{"formula": "bare monoclinic ZrO2(-111)", "case": "surface Zr atom (bonded to 6 O, and to Cl of the adsorbate; 1.4 Å below the adsorbate-free surface's top heavy atom; one of 4 alike) beside intact adsorbed HfCl4, coverage 0.75 per nm²", "xc": "r2SCAN ΔSCF on r2SCAN+rVV10 geometries", "remark": "its lab check passed, but had no case like this; partly dissociated, with a bond stretched by over 18%; its calibration, in a metal, may not carry over; less sure for a transition metal in a compound", "core-level Zr 3d5/2 binding energy (from the vacuum level of the adsorbate-free surface, calibrated to one measured line) [eV]": 186.73}